First-principles data

* half-Heusler TiNiSi: MACE-MPA-0 (machine-learned potential) Hill shear modulus 70.73 GPa, VRH-averaged elastic modulus E 182.0 GPa, elastic tensor component C$_{11}$ 221.0 GPa, elastic tensor component C$_{12}$ 102.5 GPa, elastic tensor component C$_{44}$ 79.65 GPa, ν (Hill average) 0.286
* HgZn$_{5}$S$_{6}$ (P3m1): Stillinger-Weber (force field) Hill shear modulus 22.77 GPa, VRH-averaged elastic modulus E 62.26 GPa, elastic tensor component C$_{11}$ 106.1 GPa, elastic tensor component C$_{12}$ 59.56 GPa, elastic tensor component C$_{13}$ 62.98 GPa, elastic tensor component C$_{33}$ 120.4 GPa
* ReMoO$_{6}$ (P4mm): PET-OMAD-S (machine-learned potential) Hill shear modulus 110.0 GPa, VRH-averaged elastic modulus E 283.4 GPa, elastic tensor component C$_{11}$ 371.9 GPa, elastic tensor component C$_{12}$ 239.0 GPa, elastic tensor component C$_{13}$ 100.4 GPa, elastic tensor component C$_{33}$ 396.8 GPa
* Mg4TiN4 (P-43m): PET-MAD-S 1.6 (machine-learned potential) Hill shear modulus 82.75 GPa, VRH-averaged elastic modulus E 204.7 GPa, elastic tensor component C$_{11}$ 246.5 GPa, elastic tensor component C$_{12}$ 71.10 GPa, elastic tensor component C$_{44}$ 79.60 GPa, ν (Hill average) 0.237